Simulation summary

According to PET-OMat-S (machine-learned potential), tetragonal CoCuAl2 (No. 123) (pressure: 6 GPa) has a cell volume per atom of 12.0 Å3/atom.
At the PBEsol level, orthorhombic MgInAlO4 (No. 74) ((001) in-plane biaxial strain of -1.5%) shows a cell volume per atom of 11.0 Å3/atom.